Calculated properties

When Y2Bi3SbO8Br2 [I4mm] is calculated with MACE-MPA-0+D3(BJ) (machine-learned potential), the cell volume per atom is 17 Å^3/atom.

When a nanosheet of W2S3Se [Pm] (layer count 2) is calculated with rev-vdW-DF2 (remark: doubtful), the ionisation energy is 4.7 eV.

We ran PBE on a BaSrO2(11-20) slab [R-3m] (film thickness 5.7 Å) and found that its ionisation energy is 2.6 eV.

When V(Se)^{×} in a sheet of platinum(IV) selenide (calculated in a cell of 36 atoms) is calculated with PBE, the z_max − z_min of the atomic positions is 2.645 angstrom, the avg. 1NN radial relaxation around the defect (+ outward, − inward) is -0.011 angstrom and the largest displacement magnitude among host-lattice atoms is 0.068 angstrom.

We ran PBE on KSbS2 [C2/c] and found that its min. internuclear distance is 2.459 angstrom.

We ran PET-OMAD-S (machine-learned potential) on a LaNiSi(110) slab [I41md] (film thickness 7.4 Å) and found that its surface energy per unit area is 1.0 J m-2.

When C(N) (site 1 of 2) in β-trisilicon tetranitride (1 in every 24 substituted) is calculated with PBEsol, the length of lattice vector a is 7.668 angstrom, the c-axis lattice parameter is 2.905 angstrom, the ⟨d_NN⟩ (dopant site, 3-fold coordination) is 1.809 angstrom and the change in average atomic volume is 0.950 %.

We ran LDA on Br(S) in Mg2SSe [C2/m] (biaxially strained by -2.4% in the (11-20) plane ({110} in cubic notation), substituted fraction 1/9) and found that its computed maximum gap around the Fermi energy is 1.734 eV and its computed occupied-unoccupied gap is 0.000 eV.